Calculations on a Zn atom (neighbours O at 1.87, 1.91, 2.07, 2.15 and 2.46 Å; nearest metal Ga at 2.72 Å; 2.26 Å from the defect) at interstitial H (charge +1; as a hydroxyl; nearest metals Zn at 2.3 Å, Zn at 2.3 Å, Zn at 2.5 Å, Zn at 2.6 Å and Zn at 2.6 Å) in amorphous oxide of Ga and Zn in the atomic ratio 1:5 with r²SCAN ΔSCF (remark: not checked against measurements; a learned potential made the glass; without the cell's charged background, about 0.2 eV higher per unit of positive charge) yield a Zn 2p core-level shift (CLS) from the mean Zn binding energy in the pristine film of 0.10 eV.